Computed values

Crystal; System; Method; Distance from the Ti atom to its nearest neighbour, O (charge -2) [Å]
cubic Sc2O3; titanium interstitial defect (Ti_i); DD-RSH-CAM; 2.21